Simulation summary

orthorhombic silicon diphosphide (Pbam), Va_Si, site multiplicity 4, Wyckoff letter h, frac. coords 0.19 0.77 0.5 by r2SCAN+rVV10 with HSE06 band edges → transition level above valence band (-1/-2) 1.82 eV, transition level below conduction band (-1/-2) 0.06 eV